When the NV defect (q = −1) in (+1.2, +1.2, 0)%-strained diamond with Si in each of three cap positions is calculated with PBE spin-spin tensor, the zero-field splitting D is 2386 MHz and the rhombic zero-field splitting parameter E is 3.62 MHz.
When the OV⁰ defect in cubic SiC with Ge at the cap position and C at the side and back positions at a strain of (−2, −2, +2)% is calculated with VASP (PBE), the zero-field splitting D is 1481 MHz, the rhombic zero-field splitting parameter E is 272 MHz, the A_iso(¹³C, C1) is 33.4 MHz and the ¹³C dipolar hyperfine coupling b at C1 is 24.4 MHz.
When NV⁻ in 3C-SiC with back Sn at (0, +2, −2)% strain is calculated with our DFT code (PBE, 216 sites), the zero-field splitting D is 860.2 MHz, the A_iso(¹³C, C1) is 70.2 MHz and the ¹³C dipolar hyperfine coupling b at C1 is 22.9 MHz.